Computed values

Compound, Space group, Functional, E_compound − E_competing phases [meV per atom]
Ag3F7Ni2, "Cm, no. 8", r²SCAN+U, 12